Computed values

Calculations on the (100) surface of CaPt2GaSi (space group P4/nmm) (4.1 Å film) with r2SCAN meta-GGA yield a work function of 3.8 eV.

Calculations on a Ga-for-Si substitution (6-fold site) in Pt₂Si₃ (space group P6₃/mmc) (1 in 24) with r2SCAN meta-GGA yield a lattice constant a of 3.910 Å, a lattice constant c of 12.04 Å, a mean distance from the doped site to its 6 nearest neighbours of 2.680 Å and a change in volume per atom of 0.297 %.

With r2SCAN meta-GGA, we obtain for a Sn-for-Ta substitution in TaRh (space group P4/nmm) (1 in 16) a substitution energy of 1.0 eV.

Calculations on neutral antisite Ca on the Ga sublattice in CaV₂Ga₄ (space group I4/mmm) (28-atom cell) with DFT (PBEsol) yield a density of states within about 0.4 eV of the Fermi level of 0.763 states/eV per atom.

With PET-OMAD-S (machine-learned potential), we obtain for TlIn₃Cu₂Cl₄Br₄ (space group Amm2) a bulk modulus of 33 GPa.

With DFT (PBEsol), we obtain for the (1 1 1) surface plane of La₆NiSn₂ (space group Fm3̄m) (5.9 Å film) a density of states within about 0.2 eV of the Fermi level of 1.388 states/eV per atom.

With r2SCAN+D3(BJ), we obtain for an isolated sheet of NbFeSe₂ (space group P2₁/c) (1 layer) a cleavage energy of 0.4 J/m2.

Calculations on an In-for-Sn substitution (next to 2 Si and 2 Sn) in Sn₃Ge₈Si (space group Pmm2) (1 in 12) with HSE06 hybrid DFT yield a calculated gap between filled and empty levels of 0.000 eV.

With r2SCAN meta-GGA, we obtain for Sr₂CuCrO₃S (space group P4/nmm) a largest spin moment on one atom of 2.440 μB.

With HSE12s, we obtain for Hf₂Ge (space group I4/mcm) a density of states within about 0.4 eV of the Fermi level of 0.311 states/eV per atom.

Calculations on a slab cut parallel to the (100) plane of BaSr₈Ca₄ (about 7 Å thick (on the ordered crystal's own axes), with Li for the outermost Ca) with HSE06 hybrid DFT yield a calculated band gap of 0.0 eV.

Calculations on the (0001) surface plane of Pt₂AuAg₃ (space group P3̄m1) (21.2 Å film) with HSE06 hybrid DFT yield a calculated band gap of 0.0 eV.

Calculations on a slab cut parallel to the (100) plane of Fe₂Co₃Ni₂ (about 8 Å thick (on the ordered crystal's own axes), with Mn for the outermost Fe) with HSEsol yield a calculated band gap of 0.0 eV.

Calculations on Ir2CuPd (space group F222) with PET-OMat-S (machine-learned potential) yield a shear modulus (Hill average) of 99.44 GPa, a Young's modulus (Hill average) of 262.7 GPa, an energy of mixing from IrCu and IrPd in the I41/amd structure of -29.97 meV/atom, a Poisson's ratio (Hill average) of 0.321, a longitudinal speed of sound in a polycrystal of 4.798 km/s and a transverse speed of sound in a polycrystal of 2.463 km/s.

With r2SCAN meta-GGA, we obtain for the (112̄0) surface plane of AgCrTe₂ (space group R3̄m) (5.9 Å film) a work function of 5.0 eV.

Calculations on neutral H in an interstitial position in CaCu₇O₁₂ (space group Im3̄) (40-atom cell, from the pure elements) with MACE-MPA-0 (machine-learned potential) yield a formation energy of -1.1 eV.